Formula	Space group	Theory	Remark	Energy of mixing from Ag2TiTe3 and Ag2SiTe3 in the Cmc21 structure [meV/atom]
Ag$_{4}$TiSiTe$_{6}$	No. 8	r2SCAN+rVV10	doubtful: it includes the strain energy of another functional's geometry	-2.208